Simulation summary

According to G0W0 from r2SCAN (with r2SCAN's spin-orbit coupling added), RuSiAsP (Pnma) has a smallest direct bandgap in single-shot GW (G₀W₀) with spin–orbit effects of 1.09 eV and a calculated G₀W₀+SOC gap difference Eg(direct) − Eg(fundamental) of 0.12 eV.

According to G0W0 from r2SCAN (with r2SCAN's spin-orbit coupling added), RbKNaBiTe3 (P2_13) has a smallest direct bandgap in single-shot GW (G₀W₀) with spin–orbit effects of 2.43 eV and a calculated G₀W₀+SOC gap difference Eg(direct) − Eg(fundamental) of 0.08 eV.

According to G0W0 from r2SCAN (with r2SCAN's spin-orbit coupling added), Ba3SnSe3S (R3m) has a smallest direct bandgap in single-shot GW (G₀W₀) with spin–orbit effects of 2.14 eV and a calculated G₀W₀+SOC gap difference Eg(direct) − Eg(fundamental) of 0.00 eV.

According to G0W0 from r2SCAN (with r2SCAN's spin-orbit coupling added), Ga2Al2GeSb2Te (P222) has a smallest direct bandgap in single-shot GW (G₀W₀) with spin–orbit effects of 1.23 eV and a calculated G₀W₀+SOC gap difference Eg(direct) − Eg(fundamental) of 0.00 eV.

At the G0W0 from r2SCAN (with r2SCAN's spin-orbit coupling added) level, ordered KGa0.5Al0.5Te2 (I-42m) shows a smallest direct bandgap in single-shot GW (G₀W₀) with spin–orbit effects of 2.62 eV and a calculated G₀W₀+SOC gap difference Eg(direct) − Eg(fundamental) of 0.33 eV.

At the G0W0 from r2SCAN (with r2SCAN's spin-orbit coupling added) level, ordered BeGeAs0.5P1.5 (Pc) shows a smallest direct bandgap in single-shot GW (G₀W₀) with spin–orbit effects of 1.85 eV and a calculated G₀W₀+SOC gap difference Eg(direct) − Eg(fundamental) of 0.30 eV.

At the G0W0 from r2SCAN (with r2SCAN's spin-orbit coupling added) level, ZrVReO8 (P2_1) shows a smallest direct bandgap in single-shot GW (G₀W₀) with spin–orbit effects of 3.56 eV and a calculated G₀W₀+SOC gap difference Eg(direct) − Eg(fundamental) of 0.02 eV.

At the G0W0 from r2SCAN (with r2SCAN's spin-orbit coupling added) level, Sr4Cd2As2Se3 (P-3m1) shows a smallest direct bandgap in single-shot GW (G₀W₀) with spin–orbit effects of 1.73 eV and a calculated G₀W₀+SOC gap difference Eg(direct) − Eg(fundamental) of 0.02 eV.

According to G0W0 from r2SCAN (with r2SCAN's spin-orbit coupling added), WTeSe (P-6m2) has a smallest direct bandgap in single-shot GW (G₀W₀) with spin–orbit effects of 0.62 eV and a calculated G₀W₀+SOC gap difference Eg(direct) − Eg(fundamental) of 0.00 eV.

According to G0W0 from r2SCAN (with r2SCAN's spin-orbit coupling added), CsBe4As3 (P4/mmm) has a smallest direct bandgap in single-shot GW (G₀W₀) with spin–orbit effects of 1.66 eV and a calculated G₀W₀+SOC gap difference Eg(direct) − Eg(fundamental) of 0.25 eV.

At the G0W0 from r2SCAN (with r2SCAN's spin-orbit coupling added) level, Mg4PoSe3 (R3m) shows a smallest direct bandgap in single-shot GW (G₀W₀) with spin–orbit effects of 1.56 eV and a calculated G₀W₀+SOC gap difference Eg(direct) − Eg(fundamental) of 0.00 eV.

According to G0W0 from r2SCAN (with r2SCAN's spin-orbit coupling added), Rb4PbO4 (P-1) has a smallest direct bandgap in single-shot GW (G₀W₀) with spin–orbit effects of 4.01 eV and a calculated G₀W₀+SOC gap difference Eg(direct) − Eg(fundamental) of 0.04 eV.

According to G0W0 from r2SCAN (with r2SCAN's spin-orbit coupling added), SrBeBiH (R-3m) has a smallest direct bandgap in single-shot GW (G₀W₀) with spin–orbit effects of 1.30 eV and a calculated G₀W₀+SOC gap difference Eg(direct) − Eg(fundamental) of 0.41 eV.

At the G0W0 from r2SCAN (with r2SCAN's spin-orbit coupling added) level, Pb3SiO5 (P2_1) shows a smallest direct bandgap in single-shot GW (G₀W₀) with spin–orbit effects of 3.65 eV and a calculated G₀W₀+SOC gap difference Eg(direct) − Eg(fundamental) of 0.08 eV.

According to G0W0 from r2SCAN (with r2SCAN's spin-orbit coupling added), LiAl3As2Se2 (P-4m2) has a smallest direct bandgap in single-shot GW (G₀W₀) with spin–orbit effects of 3.14 eV and a calculated G₀W₀+SOC gap difference Eg(direct) − Eg(fundamental) of 0.00 eV.

According to G0W0 from r2SCAN (with r2SCAN's spin-orbit coupling added), cubic zirconium vanadate (Pa-3) has a smallest direct bandgap in single-shot GW (G₀W₀) with spin–orbit effects of 4.68 eV and a calculated G₀W₀+SOC gap difference Eg(direct) − Eg(fundamental) of 0.03 eV.

At the G0W0 from r2SCAN (with r2SCAN's spin-orbit coupling added) level, Hf3AsN3 (C2/m) shows a smallest direct bandgap in single-shot GW (G₀W₀) with spin–orbit effects of 1.61 eV and a calculated G₀W₀+SOC gap difference Eg(direct) − Eg(fundamental) of 0.65 eV.

According to G0W0 from r2SCAN (with r2SCAN's spin-orbit coupling added), YTa3O9 (P21/m) has a smallest direct bandgap in single-shot GW (G₀W₀) with spin–orbit effects of 5.37 eV and a calculated G₀W₀+SOC gap difference Eg(direct) − Eg(fundamental) of 0.13 eV.

At the G0W0 from r2SCAN (with r2SCAN's spin-orbit coupling added) level, IrAsSe (R-3) shows a smallest direct bandgap in single-shot GW (G₀W₀) with spin–orbit effects of 1.49 eV and a calculated G₀W₀+SOC gap difference Eg(direct) − Eg(fundamental) of 0.24 eV.

According to G0W0 from r2SCAN (with r2SCAN's spin-orbit coupling added), SrO3 (Aea2) has a smallest direct bandgap in single-shot GW (G₀W₀) with spin–orbit effects of 5.84 eV and a calculated G₀W₀+SOC gap difference Eg(direct) − Eg(fundamental) of 0.00 eV.

According to G0W0 from r2SCAN (with r2SCAN's spin-orbit coupling added), Cd2RuCl6 (Pnnm) has a smallest direct bandgap in single-shot GW (G₀W₀) with spin–orbit effects of 2.49 eV and a calculated G₀W₀+SOC gap difference Eg(direct) − Eg(fundamental) of 0.01 eV.

According to G0W0 from r2SCAN (with r2SCAN's spin-orbit coupling added), HgAl2GeAs4 (I-42m) has a smallest direct bandgap in single-shot GW (G₀W₀) with spin–orbit effects of 1.32 eV and a calculated G₀W₀+SOC gap difference Eg(direct) − Eg(fundamental) of 0.00 eV.

At the G0W0 from r2SCAN (with r2SCAN's spin-orbit coupling added) level, molybdenum(VI) oxide (P6_3/m) shows a smallest direct bandgap in single-shot GW (G₀W₀) with spin–orbit effects of 5.15 eV and a calculated G₀W₀+SOC gap difference Eg(direct) − Eg(fundamental) of 0.11 eV.

At the G0W0 from r2SCAN (with r2SCAN's spin-orbit coupling added) level, Zn2GaGeSiAs5 (C222_1) shows a smallest direct bandgap in single-shot GW (G₀W₀) with spin–orbit effects of 1.50 eV and a calculated G₀W₀+SOC gap difference Eg(direct) − Eg(fundamental) of 0.00 eV.